Compound & Space group & Theory & Average B-site bond length (2 nearest neighbors) [Å] \\
\hline
Ga$_2$Mn$_2$Y$_2$B & C2/m, no. 12 & r²SCAN & 1.981 \\